First-principles data

## Cu$_{2}$Al$_{3}$ (P$\bar{3}$m1, #164), unsupported Ø 1.06 nm nanowire with [2$\bar{1}$$\bar{1}$0] axial orientation, made, 25 atoms per repeat, as Al15Cu10
DFT (r2SCAN) results
remark: magnetic here, unlike the bulk, perhaps spuriously; not relaxed again in its lowest spin state; another spin state competes
density of states at the Fermi level: 0.322 states/(eV atom)

## *Al(CH$_{3}$)$_{2}$Cl$_{2}$ → *Al(CH$_{3}$)Cl$_{2}$ + *CH$_{3}$ on the Al-terminated (10$\bar{1}$1) facet of Ni$_{2}$Al$_{3}$
optB88-vdW//rev-vdW-DF2 results
remark: the same calculation in rev-vdW-DF2 missed its lab check
activation barrier from the adsorbed reactant: 0.44 eV

## diamond-cubic Ge (Fd-3m), vacancy of Ge next to interstitial F, at the measured lattice, charge -1, spin 1, about Cs symmetry, nucleus: Ge with 4 Ge at 2.45 Å, 2.45 Å from the atom with the most spin, mean of 2 alike
PBEsol on HSE06 geometries results
remark: the ground state is unsure; probably depends on the cell's size; not a gapped ground state in this method; the isotropic part lacks core polarization
isotropic ⁷³Ge hyperfine coupling a: -5.33 MHz
axial ⁷³Ge hyperfine coupling b (A∥ = a + 2b): -0.88 MHz

## bilayer of SnSSe (S-Sn-Se from the bottom) on GaSe midway between AbbA BaC and AbbA CbA stacking, sites lettered from the bottom, anions in capitals, strained to a common lattice
HSE06-D3(BJ) on r2SCAN+rVV10 geometries results
remark: not checked against measurements
electrostatic potential step (vacuum above minus below): 274.0 mV

## SiH$_{2}$I$_{2}$ + BBr$_{3}$ → SiHBrI$_{2}$ + BHBr$_{2}$ (gas-phase ligand exchange)
ωB97X-D3(BJ) results
activation entropy at 298 K and 1 bar (from separated reactants, singlet path): -178.6 J/(mol K)
zero-point contribution to the activation enthalpy (from separated reactants, singlet path): 5.3 kJ/mol

## ZrSiO4 (I41/amd), Y on Zr's site next to Y on Zr's site, in its lowest form at each charge
DD-r2SCAN results
remark: the supercell may bias an open shell's anisotropy; not checked against measurements
slope of the formation energy with tensile biaxial strain in the (001) plane (charge -1, Fermi level at the valence band top): -344 meV/%
slope of the formation energy with tensile strain under uniaxial stress along [100] (charge -1, Fermi level at the valence band top, minimum over orientations): -186 meV/%
slope of the formation energy with tensile strain under uniaxial stress along [100] (charge -1, Fermi level at the valence band top, maximum over orientations): -141 meV/%

## 4H-silicon carbide, boron incorporated on the silicon sublattice paired with a carbon antisite on the silicon site, 4H polytype, charge +1, on the Si site with 4 C at 1.88 to 1.89 Å
DFT (r2SCAN) results
remark: such values missed their lab check
initial-state C 1s binding-energy shift from the perfect crystal (one atom 3.0 Å from the defect's centre): 0.53 eV
initial-state C 1s binding-energy shift from the perfect crystal (one atom 3.4 Å from the defect's centre): 1.97 eV

## PSG with a 1:8 P:Si atomic ratio (modeled as Si$_{32}$P$_{4}$O$_{74}$), reaction P-O + HBr → P-Br + H-O of one molecule with one P-O bond, at one 1.6 Å bond picked for a low transition state, with the attacked P bonded to 4 O, and the leaving O to 2 P at an angle of 133° to the bond
r2SCAN+rVV10 results
remark: this method missed its lab check on reaction energies; the glass is a bond-switching model
free energy of reaction (each gas at 1 bar, 25 °C): 1.42 eV
free energy of reaction (each gas at 1 bar, 400 °C): 2.03 eV
free energy of reaction (each gas at 1 bar, 900 °C): 2.81 eV